Simulation summary

LaPtGa6 (P4/mmm) by DFT (r2SCAN) -> real part of the dielectric function at 633 nm 1.7, ε″(633 nm) 24